First-principles data

r2SCAN+rVV10 run on bare (010) β-Ga₂O₃, Al atom (in CH3AlCl; bonded to C and Cl, and to 2 O of the surface) of reacted AlMe2Cl (split into CH3AlCl (on Ga and O) and CH3 (on Ga)), adsorbate coverage of 0.73 per nm² (remark: the surface is metastable, as it has a lower form; other products may be lower) finished: bond length Al-C = 1.93 Å, bond length Al-Cl = 2.25 Å, shortest bond length Al-O (to the surface) = 1.76 Å, longest bond length Al-O (to the surface) = 1.82 Å, height above the adsorbate-free surface's top heavy atom = 1.3 Å